crystal, symmetry, theory, result, measured
CsAmS4, P4/nbm, r²SCAN+rVV10, μ_0M 0.45 T; spin polarization of the density of states at the Fermi level 100 %, -
olivine-type NaYbGeO4, -, r2SCAN meta-GGA, μ_0M 0.12 T, -
Co1 Ni3, R-3m, r2SCAN meta-GGA, μ_0M 1.10 T; spin polarization of the density of states at the Fermi level -73 %, "Co0.25Ni0.75 (alloy, fcc, Fm-3m): saturation moment per atom 0.876 μB (298 K)"
C1 Ga1 N1 Sc3, P-3m1, r2SCAN meta-GGA, μ_0M 0.032 T; spin polarization of the density of states at the Fermi level -1 %, -